Simulation summary

rev-vdW-DF2 predicts that CH3CH2CHC on the Al/Cu-terminated η2-CuAl(001) surface, with a the longest and b the shortest cell axis has a smallest bond length between C of the adsorbate and Al of the surface of 1.98 angstrom, a smallest bond length between C of the adsorbate and Cu of the surface of 2.09 angstrom and a longest carbon-carbon bond length in the adsorbate of 1.53 angstrom.